Calculated properties

Calculations on Sc₄AlSnN₂ [P6̄m2, no. 187] with DFT (r2SCAN) yield an energy width ΔE of the hyperbolic window of 0.00 eV and a mean imaginary part of the interband dielectric function from 800 to 2500 nm of 28.
Calculations on Cs6TlSb3 [P21/m] with r2SCAN+rVV10 yield an average Bader charge of Cs of 0.67 e, an average Bader charge of Tl of -0.09 e and an average Bader charge of Sb of -1.31 e.
Calculations on LiAcNpO₅ [C2/c, no. 15] with r2SCAN+U yield a Np spin moment magnitude (with SOC) of 0.93 Bohr magnetons.
With DFT (r2SCAN), we obtain for Ti₆CuBi₂ [P6̄2m, no. 189] a magnitude of the Bi quadrupole coupling constant of 149 MHz and a highest-frequency Bi NQR line of 24.8 MHz.
Calculations on potassium tellurite (K₂TeO₃) [P3̄, no. 147] with hybrid DFT (HSE06) yield a calculated lowest direct bandgap of 4.98 eV, a calculated band gap with SOC of 4.75 eV and a calculated minimum direct band gap with spin-orbit coupling of 4.97 eV.
Calculations on C₁₂H₁₂O₃ [P1̄, no. 2] with r2SCAN+rVV10 yield a me* of 3.70 mₑ.
With DFT (r2SCAN), we obtain for TiNbZn [P4/nmm, no. 129] a magnitude of the Nb quadrupole coupling constant of 30.7 MHz, a highest-frequency Nb NQR line of 5.12 MHz, an electric field gradient (EFG) Vzz at zinc nuclei of -4.32 ×10²¹ V/m², an electric field gradient asymmetry η at the zinc nucleus of 0.00, a magnitude of the Zn quadrupole coupling constant of 12.8 MHz and a highest-frequency Zn NQR line of 3.83 MHz.
Calculations on bismuth oxide (Bi₂O₃) [R3̄c, no. 167] with DFT (r2SCAN) yield an average Bader charge of Bi of 1.89 e and an average Bader charge of O of -1.26 e.
With hybrid DFT (HSE06), we obtain for TlScSe₂ [P6₃/mmc, no. 194] a calculated lowest direct bandgap of 2.06 eV, a calculated band gap with SOC of 0.86 eV and a calculated minimum direct band gap with spin-orbit coupling of 1.99 eV.
Calculations on V₃CrMn₂ [P4/mmm, no. 123] with DFT (r2SCAN) yield a NN V–Cr separation of 2.55 angstrom and a NN V–Mn separation of 2.55 angstrom.
Calculations on La₄SiAsS₂ [P2/m, no. 10] with r2SCAN+rVV10 yield a formation energy from the elements of -1.90 eV atom⁻¹.
With DFT (r2SCAN), we obtain for Rb2HgZr3O8 [R3m] a number of electrons in occupied 4p states per Rb atom of 6.0, an occupied Rb 4p band center relative to the valence band maximum of -9.20 eV, a number of electrons in occupied 5d states per Hg atom of 9.8, an occupied Hg 5d band center relative to the valence band maximum of -5.12 eV, a number of electrons in occupied 4d states per Zr atom of 1.8 and an occupied Zr 4d band center relative to the valence band maximum of -2.76 eV.
Calculations on RbTl₂InCl₆ [R3̄, no. 148] with r2SCAN+rVV10 yield an average Bader charge of Rb of 0.87 e, an average Bader charge of Tl of 0.76 e, an average Bader charge of In of 1.76 e and an average Bader charge of Cl of -0.69 e.
With DFT (r2SCAN), we obtain for MgAg₃Au₂ [Cmmm, no. 65] an Im ε_inter at ħω = 3 eV of 3.0 and an Im ε_inter at ħω = 5 eV of 4.1.
With r2SCAN+rVV10 shifted to the HSE06 gap, we obtain for C₁₄H₁₁BrO₂S [P2₁, no. 4] a refractive index at 589 nm in a direction 6° from the a axis of 1.73, a refractive index nb at 589 nm of 1.99 and a 589 nm index of refraction with vibration direction nearly normal to (001) of 2.70.
Calculations on Sc₉Sn₃C₂ [P3̄m1, no. 164] with DFT (r2SCAN) yield a NN Sc–C separation of 2.24 angstrom and a NN Sc–Sn separation of 3.19 angstrom.